alpha-quartz SiO₂ (#154), Cd substitutional on Si, total spin moment of 1 μB in the +1 charge state and 0 μB in the 0 charge state by DD-r2SCAN (remark: it has rearranged away from the named sites; the same atoms are lower as another defect; such barriers missed their lab check, and real ones can be far lower) => E_b (Marcus), hole capture, q = 0 0.38 eV
the reaction SiCl4* → SiCl3* + Cl* on Si-terminated tetragonal MoSi2(112) by RPBE//rev-vdW-DF2 => apparent activation energy relative to the gas-phase reactant 1.36 eV
gas-phase dissociative electron attachment e⁻ + F3NO → NF3⁻ (much stretched) + O by PBE0-D3(BJ)//ωB97X-D3(BJ) (remark: not checked against measurements) => thermodynamic energy threshold E_thr at 0 K 1.74 eV
tetragonal P42/nmc ZrO₂ with Gd substituting 6.25% of the cation sites and charge-compensating vacancies on 1.56% of the O sites, +3% biaxial strain relative to the polar phase's (111) plane, lowest-energy orientation for this phase, one Zr₃₀Gd₂O₆₃ SQS cell by r2SCAN+rVV10 (remark: not checked against measurements; the tetragonal cell is distorted, and is tetragonal only on average; 4f levels left out) => calculated band-gap energy (counting any defect levels) 4.41 eV
Ge DB backed by three Ge atoms near the Ge(001)/HfO₂ interface, bottom interface Ge(001)/HfO₂, no. 2, 0.6 Å on the Ge side by HISS (remark: one site in one model; shallow levels aren't counted) => q(E_F = E_VBM), Ge 0.00 e, stable defect charge at the n-type limit of the Ge gap (E_F = E_CBM) -1 e
p(2×1)-O/Mo(110) (0.5 ML, threefold hollow), Cl atom (in Cl3Ti; bonded to Ti, and to 2 Mo of the surface) of the adsorbed product of the step TiCl4 → TiCl3* + Cl*, at a coverage of 0.89/nm² by r2SCAN+rVV10 (remark: the product may have lower forms) => interatomic distance between bonded Cl and Ti atoms 2.51 Å, minimum Cl–Mo bond distance to the substrate 2.56 Å, max. Cl-Mo bond length (adsorbate-substrate) 2.80 Å, height above the topmost non-hydrogen atom of the adsorbate-free surface 1.2 Å
reaction Rh(C₂H₅)* → Rh* + C₂H₅* on Al/Rh-terminated RhAl(110) by optB88-vdW//rev-vdW-DF2 (remark: the same calculation in rev-vdW-DF2 missed its lab check) => E_TS − E_IS, with the adsorbed reactant as initial state 0.83 eV
Pca2_1 HfO₂ (001) slab in vacuum (6 cation layers), bulk polarization along c, 1×2 supercell, F⁻ bound to the positive termination and F in place of O on the negative one, 1 of each per 52 Å² cell by r2SCAN on r2SCAN+rVV10 geometries (remark: not checked against measurements; includes the effect of the field from its faces' net charge; rough, as the bare film leaves this phase) => reaction energy per pair of surface charges added to the bare film, consuming HF and releasing H₂O (negative = favorable) 0.041 eV
adsorption of TiCl₄ on bare hexagonal La₂O₃(0001), molecular adsorbate, areal density 0.83 nm⁻² by r2SCAN+rVV10 => E_def(surface) 1.45 eV, adsorbate contribution to the deformation energy 2.64 eV, interaction energy between the distorted adsorbate and distorted surface -6.91 eV, nonlocal correlation contribution to the adsorption energy (dispersion) -0.52 eV, ΔZPE_ads 0.03 eV, maximum harmonic frequency of the adsorbate 804 cm⁻¹
low-density amorphous InGaZnO₄ (4.75 g/cm³), In atom (neighbours O at 2.06, 2.07, 2.12, 2.20 and 2.21 Å; nearest metal Ga at 2.92 Å; 2.49 Å from the defect) at an O vacancy holding two H (charge +1; as two H on metals; the missing O was bonded to 2 In and 1 Ga; nearest metals Ga at 1.7 Å, In at 2.0 Å, In at 2.4 Å, Ga at 3.3 Å and Zn at 3.9 Å) by LAK on r2SCAN geometries (remark: a learned potential made the glass; the structure isn't a minimum in HSE06; this form is never the stable one in HSE06) => s contribution to the local spin moment in the PAW sphere -0.005 electrons, p-projected spin density integrated over the atomic PAW sphere -0.003 electrons, l = 2 spin population in the atom's PAW augmentation sphere 0.003 electrons
RuAl (#221), free-standing 1.94 nm thick (100) film, 13-layer slab, Al-terminated on both sides by RPBE on rescaled r2SCAN geometries (remark: this method missed its lab check on elements' work functions) => work function Φ 3.13 eV
bare (0001)-oriented ruthenium surface, ordered monolayer of the sulfonic acid C18H38O3S (R-SO3H → RSO3* + ½ H2, R = octadecyl), 3.97 molecules/nm², 1 per cell by BEEF-vdW on rev-vdW-DF2 geometries (remark: this kind of calculation missed its lab check; such changes were mostly too negative) => WF shift vs. uncoated substrate -2.68 eV
ordered In₀.₁₂₅Al₀.₈₇₅N (#8), interstitial P, chemically ordered alloy by DD-RSH-CAM (remark: a lower state may be missing; this method missed its lab check) => transition level (+3/+1) above E_v 2.50 eV, transition level (+3/+1) below E_c 2.73 eV, donor level (+1/0) above E_v 2.60 eV, donor level (+1/0) below E_c 2.62 eV, acceptor level (0/-1) above E_v 3.67 eV, acceptor level (0/-1) below E_c 1.56 eV
amorphous In-Ga-Zn oxide (In:Ga:Zn = 3:1:1), In atom (with a share of the trapped electrons; neighbours O at 2.12, 2.17, 2.19, 2.36 and 2.41 Å; nearest metal In at 3.04 Å; 3.37 Å from the defect) at interstitial H (charge -1; as a hydroxyl; nearest metals In at 2.5 Å, In at 2.6 Å, In at 2.7 Å, Zn at 2.8 Å and In at 2.8 Å) by LAK on r2SCAN geometries (remark: such values missed their lab check, which had only other elements; a learned potential made the glass; metals trap two of the electrons, and in HSE06 such forms are almost never as stable as charge +1; includes a lasting rearrangement of the glass) => ¹¹⁵In quadrupolar coupling constant C_Q -209 MHz, EFG tensor asymmetry 0.34
WSi₂ (#139), randomly placed W atoms on Si sites, Si-site fraction 5%, overall site fraction 3.2/100 by r2SCAN on PBEsol geometries => density of states at the Fermi level 0.20 states/(eV atom)
gas-phase dissociative electron attachment e⁻ + GaMe2(NHtBu) → GaMe(NHtBu)⁻ + CH3 by PBE0-D3(BJ)//ωB97X-D3(BJ) (remark: not checked against measurements) => thermodynamic energy threshold E_thr at 0 K 2.00 eV
amorphous-phase In₂O₃, O atom (bonded to 4 In; 3.69 Å from the defect) at an O vacancy (charge 0; the missing O was bonded to 4 In; nearest metals In at 2.0 Å, In at 2.0 Å, In at 2.4 Å, In at 2.7 Å and In at 4.0 Å) by LAK on r2SCAN geometries (remark: such values missed their lab check; a learned potential made the glass; it may ionize in a larger cell) => ¹⁷O quadrupole coupling C_Q (eQV_zz/h) -1.76 MHz
α-Al₂O₃ (#167), Ge substitutional on Al, net charge -1 per defect, number density 1 x 10^20/cm^3, scattering by free charge carriers excluded by PBEsol (partly with r2SCAN force constants) + T-matrix and Boltzmann transport (remark: the same calculation in r2SCAN missed its lab check on dopants that give free carriers; the defect's scattering is probably a little low) => defect contribution to the mean phonon scattering rate at 2 THz 1.1 ns⁻¹, defect contribution to the mean phonon scattering rate at 3 THz 12 ns⁻¹, defect contribution to the mean phonon scattering rate at 4 THz 200 ns⁻¹, defect contribution to the mean phonon scattering rate at 6 THz 120 ns⁻¹, defect contribution to the mean phonon scattering rate at 8 THz 140 ns⁻¹, defect contribution to the mean phonon scattering rate at 12 THz 180 ns⁻¹
HfF₄ (100) surface, reaction Hf* + 4 F* + THF(g) → Hf vacancy + HfF4(THF)(g) at a top Hf atom (originally bonded to 6 F), 1.52 nm² surface cell by rev-vdW-DF2//r2SCAN+rVV10 (remark: not checked against measurements) => overall reaction energy, normalized per atom removed 1.76 eV
dissociation of adsorbed H₂O into adsorbed OH and H on Pt(111) by rev-vdW-DF2 (remark: this method missed its lab check) => E_TS − E_IS, with the adsorbed reactant as initial state 0.89 eV, apparent activation energy relative to the gas-phase reactant 0.49 eV
amorphous 2:1:1 indium-gallium-zinc oxide, O atom (bonded to 4 In; 2.95 Å from the defect) at an O vacancy (charge +2; the missing O was bonded to 3 In and 1 Zn; nearest metals In at 2.2 Å, In at 2.6 Å, Zn at 2.7 Å, In at 2.7 Å and In at 3.3 Å) by HSE06 on r2SCAN geometries (remark: such values missed their lab check; a learned potential made the glass; includes a lasting rearrangement of the glass) => ¹⁷O quadrupole coupling C_Q (eQV_zz/h) -2.78 MHz
amorphous 2:1:2 indium-gallium-zinc oxide, O atom (bonded to 2 Ga and 1 Zn; 3.26 Å from the defect) at interstitial H (charge +1; as a hydroxyl; nearest metals Ga at 2.3 Å, Ga at 2.5 Å, Zn at 2.7 Å, Ga at 3.3 Å and In at 3.3 Å) by HSE06 on r2SCAN geometries (remark: such values missed their lab check; a learned potential made the glass; includes a lasting rearrangement of the glass; the sign means little, as η is near 1) => ¹⁷O quadrupole coupling C_Q (eQV_zz/h) 4.59 MHz
an O vacancy near the interface of amorphous Al2O3 on amorphous SiO2, 5.2 Å into the amorphous Al2O3 from interface 1, at a site bonded to 4 Al by TASK (remark: one site in one model; a metastable level in HSE06; a nearby site is lower; a lower state of another sort isn't counted; includes a wider rearrangement of the stack; not converged with the cell's size; a lower structure may be missing; the same calculation in HSE06 missed its lab check) => Fermi level above the amorphous Al₂O₃ VBM at which charge states +2 and +1 have equal formation energy 4.25 eV
3C-SiC (F-43m), Fe on C's site, charge +1, 1 unpaired electron, Fe relaxed off the site, like an interstitial beside a vacancy, no free-carrier scattering, 1e20 defects/cm³ by PBEsol (partly with r2SCAN force constants) + T-matrix and Boltzmann transport (remark: the same calculation in r2SCAN missed its lab check on dopants that give free carriers; the defect's scattering is probably a little low; leaves out scattering by the defect's spin or reorientation; may not be converged in the phonon mesh; from a small supercell, whose images affect the defect strongly; rough, as it relaxed to another structure than r2SCAN's; that move may be an artifact of one k-point; sensitive to a small gap between the defect's levels) => lattice thermal conductivity (T = 300 K, boundary mean free path Λ_b = 20 nm) 24.7 W m⁻¹ K⁻¹, lattice thermal conductivity (T = 300 K, boundary mean free path Λ_b = 100 nm) 44.9 W m⁻¹ K⁻¹, lattice thermal conductivity (T = 300 K, boundary mean free path Λ_b = 1000 nm) 66.6 W m⁻¹ K⁻¹
In single atom + V_Te(top) + V_Te(bottom), same column, in free-standing 1H-MoTe₂ monolayer, at the saddle point for penetration through the sheet by r2SCAN+rVV10 (remark: the top is a crossing of two electronic states) => absolute out-of-plane displacement from the sheet mid-plane 1.04 Å, Bader effective charge of In, positive for electron loss 0.21 e, Hirshfeld spin moment of In 0.28 μ_B, total magnetic moment 3 μ_B, d_min(In–Mo) 2.68 Å, energy cost of deforming the sheet 2.52 eV
the gas-phase dissociative electron attachment e⁻ + In(EtCp)Me2 → In(EtCp)Me + CH3⁻ by B2GP-PLYP-D3(BJ)//ωB97X-D3(BJ) (remark: not checked against measurements) => thermodynamic energy threshold E_thr at 0 K 2.50 eV
sinoite (Si₂N₂O), B substitutional on Si complexed with a N monovacancy, charge -1, spin 1/2, about C1 symmetry, nucleus: Si with 1 O at 1.68 Å, 2 N at 1.81 to 1.83 Å and 1 Si at 2.48 Å, 2.92 Å from the atom with the most spin by HSE06 (remark: this charge is never the stable one; the isotropic part lacks core polarization) => isotropic hyperfine constant a(²⁹Si) -155 MHz, A_dip(²⁹Si) (A∥ = A_iso + 2A_dip) -20.7 MHz
amorphous 1:1:4 indium-gallium-zinc oxide, O atom (bonded to 1 In, 1 Ga and 2 Zn at 1.85 to 2.11 Å), defect-free, melt-quenched sample 1 by r2SCAN (remark: such values missed their lab check; a learned potential made the glass) => ¹⁷O quadrupole coupling C_Q (eQV_zz/h) 2.23 MHz, EFG tensor asymmetry 0.27
WF₆ + Al(C₂H₅)₃ → W(C₂H₅)F₅ + Al(C₂H₅)₂F (gas-phase ligand exchange) by transition-state theory with Eckart tunneling on ωB97M-V//ωB97X-D3(BJ) (remark: not checked against measurements) => log10 of the per-collision reaction probability at 100 °C in the high-pressure limit -9.2, log10 of the per-collision reaction probability at 200 °C in the high-pressure limit -8.5, log10 of the per-collision reaction probability at 300 °C in the high-pressure limit -8.0, log10 of the per-collision reaction probability at 400 °C in the high-pressure limit -7.6
the reactant complex of the gas-phase insertion NbF5 + SiCl2 → Nb(SiCl2F)F4, singlet by PBE0-D3(BJ)//ωB97X-D3(BJ) (remark: not checked against measurements) => relative enthalpy at 298 K (vs. separated reactants) -57.0 kJ mol⁻¹
bulk LaCl3 (P63/m), etch reaction LaCl3(s) + 2 pyridine(g) → LaCl3(py)2(g) (py = pyridine) by HSE06-D3(BJ)//r2SCAN+rVV10 (remark: only r2SCAN+rVV10 has a lab check's verdict) => overall reaction energy, normalized per atom removed 1.14 eV
porous organosilica glass (SiCOH) with Me/Si = 2/3 (simulation cell: Si₂₇C₁₈O₄₅H₅₄), one CO2 molecule, most stable site in a single supercell, center 2.83 Å from the nearest unperturbed host atom, shortest guest–host distance d(O–H) = 2.72 Å, static by r2SCAN+rVV10 (remark: the glass is a bond-switching model) => maximum guest harmonic frequency in the frozen-host approximation 2410 cm⁻¹, 2nd highest guest harmonic frequency in the frozen-host approximation 1350 cm⁻¹, 3rd highest harmonic frequency of the guest (host atoms fixed) 640 cm⁻¹, ω_harm of the guest (4th highest mode, fixed host) 630 cm⁻¹, ω_harm of the guest (5th highest mode, fixed host) 110 cm⁻¹, ω_harm of the guest (6th highest mode, fixed host) 90 cm⁻¹